First-principles data

## TiV14Cr [Cmmm]
DFT-r2SCAN results
ωp: 4.77 eV
root-mean-square Fermi velocity: 2.91 ×10⁵ m/s
product of resistivity and mean free path: 7.04 ×10⁻¹⁶ Ω m²
min. plasma freq.: 3.83 eV
maximum Drude plasma frequency: 5.94 eV
resistivity–mean free path product along the best axis: 4.47 ×10⁻¹⁶ Ω m²

## BaPtAu11 [C2/m]
DFT-r2SCAN results
ωp: 4.55 eV
root-mean-square Fermi velocity: 7.53 ×10⁵ m/s
product of resistivity and mean free path: 19.2 ×10⁻¹⁶ Ω m²
min. plasma freq.: 3.54 eV
maximum Drude plasma frequency: 5.01 eV
resistivity–mean free path product along the best axis: 16.4 ×10⁻¹⁶ Ω m²

## TiPd3Pt6 [P21/m]
DFT-r2SCAN results
ωp: 3.22 eV
root-mean-square Fermi velocity: 2.37 ×10⁵ m/s
product of resistivity and mean free path: 13.1 ×10⁻¹⁶ Ω m²
min. plasma freq.: 2.75 eV
maximum Drude plasma frequency: 3.59 eV
resistivity–mean free path product along the best axis: 10.4 ×10⁻¹⁶ Ω m²

## Ca6Ag2Sn7 [C2/m]
DFT-r2SCAN results
ωp: 3.39 eV
root-mean-square Fermi velocity: 6.89 ×10⁵ m/s
product of resistivity and mean free path: 32.8 ×10⁻¹⁶ Ω m²
min. plasma freq.: 0.89 eV
maximum Drude plasma frequency: 4.39 eV
resistivity–mean free path product along the best axis: 18.0 ×10⁻¹⁶ Ω m²